First-principles data

Within r2SCAN, the (01-15) Sc2Hf3B2C4 surface in R-3m is found to have a work function φ of 3.4 eV.